Simulation summary

clean (111) surface of copper, Br atom (bonded to 3 Cu of the surface) of reacted SiBr4 (split into Br3Si (on Cu) and Br (on Cu)), 1.14 nm⁻² coverage
functional: PBEsol ΔSCF on r2SCAN+rVV10 geometries
remark: its lab check passed, but had no case like this; other products may be lower
bromine 3d5/2 electron binding energy below the Fermi level after calibration against a single experimental peak: 68.80 eV

bare (110) face of NiAl, Br atom (in Br3Si; bonded to Si; one of 2 alike) of reacted SiBr4 (split into Br3Si (on Al and Ni) and Br (on Al and Ni)), 1.08 nm⁻² coverage
functional: PBEsol ΔSCF on r2SCAN+rVV10 geometries
remark: its lab check passed, but had no case like this; other products may be lower
bromine 3d5/2 electron binding energy below the Fermi level after calibration against a single experimental peak: 69.25 eV

clean (0001) surface of ruthenium, Br atom (bonded to Hf, and to 3 Ru of the surface; one of 2 alike) of intact adsorbed HfBr4, 0.99 nm⁻² coverage
functional: PBEsol ΔSCF on r2SCAN+rVV10 geometries
remark: its lab check passed, but had no case like this
bromine 3d5/2 electron binding energy below the Fermi level after calibration against a single experimental peak: 69.74 eV

hydroxylated α-Al2O3(0001), with 15.3 bridging OH per nm², Br atom (in Br3Hf; bonded to Hf; accepting an H bond from O; Br-Hf 2.61 Å) of the adsorbed product of the step O-H* + HfBr4 → O-HfBr3* + HBr, coverage 0.73 per nm²
functional: HSE06 ΔSCF on r2SCAN+rVV10 geometries
remark: its lab check passed, but had no case like this; the product may have lower forms
Br 3d5/2 core-level binding energy (CLBE, from the surface's pre-adsorption vacuum level, aligned to one measured peak): 72.69 eV

dried amorphous SiO2, with strained, exposed Si and 1.4 free OH per nm², Br atom (bonded to Hf; one of 4 alike) of intact adsorbed HfBr4, coverage 0.69 per nm²
functional: HSE06 ΔSCF on r2SCAN+rVV10 geometries
remark: its lab check passed, but had no case like this; one small patch, and a learned potential made the glass; the surface is metastable, as it has a lower form; at best metastable, as a reacted form is lower
Br 3d5/2 core-level binding energy (CLBE, from the surface's pre-adsorption vacuum level, aligned to one measured peak): 75.14 eV

Ir(111)-(2×2) with 0.25 ML of O in fcc sites, Br atom (bonded to Br) of intact adsorbed Br2, 0.98 nm⁻² coverage
functional: PBEsol ΔSCF on r2SCAN+rVV10 geometries
remark: at best metastable, as a reacted form is lower
bromine 3d5/2 electron binding energy below the Fermi level after calibration against a single experimental peak: 66.96 eV

β-Si3N4(0001) with 6.0 NH2 and 6.0 NH per nm², Br atom (bonded to Br) of intact adsorbed Br2, coverage 0.67 per nm²
functional: r2SCAN ΔSCF on r2SCAN+rVV10 geometries
remark: its lab check passed, but had no case like this; less sure, as electrons probably drifted into a level that the hole pulls down
Br 3d5/2 core-level binding energy (CLBE, from the surface's pre-adsorption vacuum level, aligned to one measured peak): 72.71 eV

bare W(110), Br atom (bonded to 3 W of the surface) of reacted HBr (split into Br (on W) and H (on W)), coverage 0.88 per nm²
functional: PBEsol ΔSCF on r2SCAN+rVV10 geometries
remark: its lab check passed, but had no case like this; other products may be lower
bromine 3d5/2 electron binding energy below the Fermi level after calibration against a single experimental peak: 69.92 eV

gaseous hafnium tetrabromide (HfBr4), Br atom (bonded to Hf; one of 4 alike), single molecule in vacuum
functional: r2SCAN ΔSCF on r2SCAN+rVV10 geometries
remark: its lab check passed, but lacked some of these elements
Br 3d5/2 binding energy (referenced to the vacuum level, calibrated to one measured line): 76.18 eV
chemical shift ΔE_b of the bromine 3d5/2 binding energy relative to bromine bonded to hydrogen in HBr vapour: -1.18 eV
initial-state term of ΔE_B(Br 3d5/2) relative to Br attached to H in HBr gas: 0.09 eV
core-hole screening part of the Br 3d5/2 CLS relative to Br bonded to H in an isolated HBr molecule: -1.27 eV

clean (111) surface of rhodium, Br atom (bonded to 3 Rh of the surface) of adsorbed atomic Br, 1.01 nm⁻² coverage
functional: RPBE ΔSCF on r2SCAN+rVV10 geometries
bromine 3d5/2 electron binding energy below the Fermi level after calibration against a single experimental peak: 69.20 eV

pristine (001) facet of m-HfO2, Br atom (bonded to Hf of the surface; accepting an H bond from O) of reacted HBr (split into Br (on Hf) and H (on O)), 0.95 nm⁻² coverage
functional: PBEsol ΔSCF on r2SCAN+rVV10 geometries
remark: its lab check passed, but had no case like this; the surface is metastable, as it has a lower form; other products may be lower
Br 3d5/2 core-level binding energy (CLBE, from the surface's pre-adsorption vacuum level, aligned to one measured peak): 74.75 eV

Si0.5Ge0.5(100)-(2×1) with the dangling bond of every dimer atom saturated by one H, Br atom (bonded to Hf; one of 4 alike) of intact adsorbed HfBr4, 0.82 nm⁻² coverage
functional: PBEsol ΔSCF on r2SCAN+rVV10 geometries
remark: its lab check passed, but had no case like this; one random arrangement of the alloy
Br 3d5/2 core-level binding energy (CLBE, from the surface's pre-adsorption vacuum level, aligned to one measured peak): 74.38 eV

H-covered Si(100)-p(2×1) with all dimers doubly occupied (one H per dimer Si), Br atom (in Br3Hf; bonded to Hf; one of 3 alike) of the adsorbed product of the step Si-H* + HfBr4 → Si-HfBr3* + HBr, 0.85 nm⁻² coverage
functional: r2SCAN ΔSCF on r2SCAN+rVV10 geometries
remark: its lab check passed, but had no case like this; the product may have lower forms
Br 3d5/2 core-level binding energy (CLBE, from the surface's pre-adsorption vacuum level, aligned to one measured peak): 74.66 eV

clean NiSi(010) surface (indexed in Pnma with b as the shortest axis), Br atom (bonded to Si of the surface) of adsorbed atomic Br, 0.89 nm⁻² coverage
functional: r2SCAN ΔSCF on r2SCAN+rVV10 geometries
remark: its lab check passed, but had no case like this; the thin slab distorts; the surface is metastable, as it has a lower form
bromine 3d5/2 electron binding energy below the Fermi level after calibration against a single experimental peak: 68.84 eV

gaseous tantalum pentabromide (TaBr5), Br atom (bonded to Ta; Br-Ta 2.42 Å; one of 3 alike), single molecule in vacuum
functional: HSE06 ΔSCF on r2SCAN+rVV10 geometries
remark: its lab check passed, but lacked some of these elements
Br 3d5/2 binding energy (referenced to the vacuum level, calibrated to one measured line): 76.21 eV
chemical shift ΔE_b of the bromine 3d5/2 binding energy relative to bromine bonded to hydrogen in HBr vapour: -1.15 eV

gaseous aluminium tribromide (AlBr3), Br atom (bonded to Al; one of 3 alike), single molecule in vacuum
functional: RPBE ΔSCF on r2SCAN+rVV10 geometries
remark: its lab check passed, but lacked some of these elements
Br 3d5/2 binding energy (referenced to the vacuum level, calibrated to one measured line): 76.36 eV
chemical shift ΔE_b of the bromine 3d5/2 binding energy relative to bromine bonded to hydrogen in HBr vapour: -1.00 eV